Computed values

[r²SCAN on HSE06 geometries] quartz (SiO2) (P3_221), Li-Al pair (Li_i–Al_Si), charge -1, spin 1/2, about C1 symmetry, nucleus: O with 2 Si at 1.60 to 1.63 Å, 3.34 Å from the atom with the most spin (remark: this charge is never the stable one; in a test radical the isotropic part was over 25% off the all-electron value): isotropic ¹⁷O HFCC = -105 MHz, anisotropic ¹⁷O hyperfine coupling constant b (A∥ = a + 2b) = -4.88 MHz
[transition-state theory with Eckart tunneling on ωB97M-V//ωB97X-D3(BJ)] gas-phase ligand exchange Hf(N(CH3)2)3Cp + Si2H6 → HfH(N(CH3)2)2Cp + CH3N(CH3)SiH2SiH3 (remark: not checked against measurements): log₁₀[k∞(100 °C)/(cm³ molec⁻¹ s⁻¹)] = -20.4, log₁₀[k∞(200 °C)/(cm³ molec⁻¹ s⁻¹)] = -19.5, log₁₀[k∞(300 °C)/(cm³ molec⁻¹ s⁻¹)] = -18.8, log₁₀[k∞(400 °C)/(cm³ molec⁻¹ s⁻¹)] = -18.4
[PBEsol on rescaled r²SCAN geometries] Cu (Fm-3m), free-standing 3.1 nm thick (111) film, 15 atomic layers, with 9 O atoms/nm² adsorbed in an ordered layer on the top face, 300 K, current along [10-1] (remark: not checked against measurements; functionals differ widely on its moments): conductance per unit width in the ballistic limit (Fermi energy shifted by -0.2 eV) = 33.2 G₀/nm, conductance per unit width in the ballistic limit (Fermi energy shifted by -0.1 eV) = 33.5 G₀/nm, conductance per unit width in the ballistic limit (Fermi energy shifted by +0.1 eV) = 33.7 G₀/nm, conductance per unit width in the ballistic limit (Fermi energy shifted by +0.2 eV) = 33.1 G₀/nm
[r²SCAN-D4//ωB97X-D3(BJ)] gas-phase dissociative electron attachment e⁻ + Sc(NH2)(OiPr)2 → Sc(OiPr)2⁻ + NH2 (remark: not checked against measurements): thermodynamic threshold energy at 0 K = 3.54 eV
[DFT (r2SCAN)] amorphous InGaZnO_x (In/Ga/Zn molar ratio 10/1/1), O atom (bonded to 2 In and 1 Zn; 3.06 Å from the defect) at interstitial H (charge -1; as H on metal; nearest metals Zn at 1.8 Å, In at 1.9 Å, In at 2.9 Å, In at 3.3 Å and In at 3.4 Å) (remark: not checked against measurements; a learned potential made the glass; the structure isn't a minimum in HSE06; usually not the lowest form at this charge; without the cell's charged background, about 0.2 eV higher per unit of positive charge; with the core hole its sign may differ): initial-state ΔBE(O 1s) vs. the O mean in the defect-free film = -0.08 eV, O 1s binding energy shift without final-state effects, relative to the same atom in the absence of the defect = -0.10 eV
[rev-vdW-DF2] a parallel bilayer of GaSe midway between AbbA BccB and AbbA CaaC stacking, under a vertical pressure of 4 GPa, sites lettered from the bottom, anions in capitals (remark: not checked against measurements; sensitive to the choice of valence shells): enthalpy (energy) relative to the AbbA BccB stacking = 49.79 meV per unit cell, interlayer separation measured between the facing planes of atoms = 2.862 Å
[ωB97M-V//r²SCAN+rVV10 with a CCSD(T) cluster correction] otherwise H-passivated 4H-SiC(0001) surface with bilayer-high steps, reaction H(g) + CH3* → CH4(g) (abstraction by a radical) at a surface C atom at a step's edge, a neighbouring C bears H, 2.62 nm² cell (remark: r2SCAN+rVV10 missed its lab check on barriers): Ea from the adsorbed state = 1.03 eV, apparent activation energy (TS relative to the separated reactants) = 1.11 eV, barrier for the back reaction of the adsorbed products = 2.53 eV, Ea,overall incl. desorption (largest energy increase from any state to a later one) = 1.11 eV
[r²SCAN+rVV10] a shorted capacitor of polar (Pca21) Hf0.5Zr0.5O2 (001) between Si-ended CoSi2(001) electrodes, 8 cation planes thick, ordered alloy, fluorite-type CoSi2 strained to fit the film, abrupt single-domain model, polarization counted from cubic fluorite, with 1/2 O added and 1/2 H added for each outermost cation at its top interface, polarized away from the top interface, at the interface that the polarization points away from (remark: not checked against measurements; the electrode is strained by up to 5.1%; an electrode reconstructed): number of contacts from film H to electrode Si, normalized by interface area = 3.8 per nm², minimum d(H–Si) across the interface (film H, electrode Si) = 1.54 Å, average length of interfacial contacts between H atoms of the film and Si atoms of the electrode = 1.54 Å, number of contacts from film O to electrode Si, normalized by interface area = 11.4 per nm², minimum d(O–Si) across the interface (film O, electrode Si) = 1.65 Å, average length of interfacial contacts between O atoms of the film and Si atoms of the electrode = 1.66 Å
[r²SCAN+rVV10] Si0.5Ge0.5(100)-(2×1):H (one H per dimer atom), etch step (*GeH)(*Si)2Si(OH) + H2O(g) + H2O(g) → (*GeH)(*Si)Si(OH)2 + *SiH + H2O(g) (H2O breaking the Si-Si back bond, with a second H2O as the proton's relay), at the Si that starts bonded to O at 1.66, Si at 2.35, Si at 2.36 and Ge at 2.47 Å, whose 2.36 Å bond breaks, 1.22 nm² cell (remark: its k-points omit Γ, so the gap may be too wide; one random arrangement of the alloy): E_LUMO of the reacted slab (E_vac = 0, any gas product removed) = -3.21 eV
[rev-vdW-DF2//r²SCAN+rVV10] clean Ge(111)-2x2, adatom model, reaction SnH4(g) → SnH3* + H* (dissociative adsorption; SnH3 goes to the Ge rest atom and H to the Ge adatom) at an adatom and the nearest rest atom (bare Ge and bare Ge), 1.66 nm² cell (remark: not checked against measurements): reactant adsorption energy (negative if bound) = -0.28 eV, energy of the product relative to the separated reactants = -0.94 eV
[DFT (r2SCAN)] yttrium diffusion along the (10-12)[1-210] symmetric tilt grain boundary in hexagonal close-packed ruthenium (remark: this method missed its lab check): activation enthalpy of diffusion in the [1-210] direction, including any defect formation enthalpy = 3.49 eV, activation enthalpy of diffusion in the [10-1-1] direction, including any defect formation enthalpy = 4.80 eV, activation energy in the easiest direction minus the bulk value = -0.83 eV, lowest grain-boundary diffusion activation energy relative to bulk, including the segregation energy = -2.34 eV
[DFT (r2SCAN)] Ga_Al near the Al2O3/GaN(0001) interface, 2.2 Å into the amorphous Al2O3 from interface 1, the Ga face, (0001), of GaN against Al2O3, at a site bonded to 5 O (remark: one site in one model; shallow levels aren't counted; includes a wider rearrangement of the stack): defect charge q stable over the whole GaN bandgap = 0.00 e
[HSE06 ΔSCF on r²SCAN+rVV10 geometries] amorphous InGaZnO4 bearing 6.9 OH groups per square nanometer, Al atom (in C3H7AlO; bonded to O, and to 3 O of the surface) of the adsorbed product of the step O-H* + O-AlMe(OiPr)* → (O)2Al(OiPr)* + CH4 (earlier: AlMe2(OiPr) monomer binds at O-H and loses Me as CH4), coverage 0.86 per nm² (remark: its lab check passed, but had no case like this; one small patch, and a learned potential made the glass; the surface is metastable, as it has a lower form; its calibration, in a metal, may not carry over; the product may have lower forms): Al 2p3/2 BE (vs. E_vac of the adsorbate-free surface, one-point calibration to experiment) = 78.98 eV
[RPBE] CuI (F-43m), in tension along [111], other stresses relaxed: true tensile stress σ at ε = 8.4% = 3.23 GPa, true tensile stress σ at ε = 8.8% = 1.41 GPa, true tensile stress σ at ε = 10% = 0.15 GPa
[PBEsol on r²SCAN+rVV10 geometries] perovskite SrTiO3 with 4 Pb for Sr in 8 formula units, one quasi-random cell, stress-free, space group P42mc, pseudocubic axes a ≤ b ≤ c (remark: not checked against measurements): mean Ti Born charge Z* parallel to a = 6.72 e, avg. Ti Born effective charge (BEC, bb component) = 6.72 e, avg. Ti Born effective charge (BEC, cc component) = 5.68 e, mean O Born charge Z* parallel to a = -3.28 e, avg. O Born effective charge (BEC, bb component) = -3.28 e, avg. O Born effective charge (BEC, cc component) = -2.94 e
[RPBE//rev-vdW-DF2] RuCl2* → RuCl* + Cl* on Al/Ru-terminated RuAl(110) (remark: this method puts whole depositions too far uphill): energy of reaction with all species adsorbed separately = -0.36 eV
[HSE06 on r²SCAN geometries] amorphous gallium zinc oxide with an atomic Ga:Zn ratio of 5:1, O atom (bonded to 3 Ga; 2.52 Å from the defect) at an O vacancy holding two H (charge 0; as two H on metals; the missing O was bonded to 3 Ga; nearest metals Ga at 1.7 Å, Ga at 1.9 Å, Ga at 2.3 Å, Ga at 3.3 Å and Ga at 3.4 Å) (remark: such values missed their lab check; a learned potential made the glass): ¹⁷O quadrupolar coupling constant C_Q = 4.53 MHz
[one-shot HSE06 on r²SCAN+rVV10 orbitals and geometries] free-standing wurtzite (P6_3mc) AlN(0001) slab with 7 cation layers, 2×2 cell, with 3 × (OH⁻ added on the positive face and H⁺ added on the negative face), doped with 1 Sc for Al per 33 Å² cell, dopants in the middle layers (remark: not checked against measurements): solution energy (taking up rock-salt ScN and giving off wurtzite AlN) = 1.425 eV per Sc
[r²SCAN with semicore states] amorphous indium zinc oxide with an atomic In:Zn ratio of 2:1, In atom (bonded to 5 O at 2.06 to 2.24 Å), defect-free, quenched sample 4 (remark: such values missed their lab check, which had only other elements; a learned potential made the glass): C_Q (e²qQ/h) of ¹¹⁵In = 388 MHz
[ωB97M-V/C-PCM//B3LYP-D4] Si–Si bond-breaking reaction in H2O solution between HF and an edge SiH2-Si unit of the H-saturated Si10 cage representing a silicon (100) facet, 3 further explicit waters, etchant at 1 mol/L, associative path (remark: this method missed its lab check): Gibbs free energy of the reactant complex relative to the separated reactants at 25 °C = 34.8 kJ/mol, free energy of intermediate 1 (adduct) at 25 °C with respect to the separated reactants = 93.7 kJ/mol, relative free energy of the bond-cleaved second intermediate bearing a new group on its center (25 °C, sum of isolated reactants set to zero) = 113.8 kJ/mol, Gibbs free energy of the product complex relative to the separated reactants at 25 °C = -21.7 kJ/mol
[DD-r²SCAN] rutile TiO2 (P42/mnm), Ir on Ti's site, net spin 0 μB at charge -1 and 1 μB at charge -2 (remark: depends on the cell's size; the host also self-traps holes; such values missed their lab check): vertical emission energy for radiative hole capture at charge state -2 = 2.32 eV
[transition-state theory on HSE06-D3(BJ)//r²SCAN+rVV10] H-terminated Si(110) except at the reaction site, reaction Si2H6(g) → Si2H5* + H* (dissociative adsorption) at two top atoms that face each other across a trough (bare Si and bare Si), 1.25 nm² cell (remark: r2SCAN+rVV10 missed its lab check on barriers; a barrierless path may exist): log₁₀ of the rate of crossing the barrier from the gas, per free site, in s⁻¹, at p = 1 Torr and T = 600 °C = 4.5, log₁₀ of the rate of crossing the barrier from the gas, per free site, in s⁻¹, at p = 1 Torr and T = 800 °C = 4.2, log₁₀ of the rate of crossing the barrier from the gas, per free site, in s⁻¹, at p = 1 Torr and T = 1000 °C = 4.1, log10 k_ads→TS (k in s⁻¹) at 400 °C = 11.3, log10 k_ads→TS (k in s⁻¹) at 600 °C = 11.4, log10 k_ads→TS (k in s⁻¹) at 800 °C = 11.4
[PBEsol on r²SCAN+rVV10 geometries] RP Ba4Hf3O10, (001) film at -2% biaxial strain, space group Cmce, the ideal Ruddlesden-Popper cell's axes a ≤ b (remark: not checked against measurements): mean O Born charge Z* parallel to a = -2.85 e, avg. O Born effective charge (BEC, bb component) = -2.85 e, avg. O Born effective charge (BEC, cc component) = -2.75 e
[hybrid DFT (HSE06)] O vacancy near the interface of HfO2/SiO2 on the Si(110) substrate, 1.2 Å into the amorphous SiO2 from interface 1, the upper (110) face of Si against SiO2, at a site bonded to 2 Si (remark: one site in one model; the defect moves or rebonds away from this site; not converged with the cell's size; this method missed its lab check): effective correlation energy U_eff at charge state +1 = -1.26 eV, effective correlation energy U_eff at charge state 0 = 2.66 eV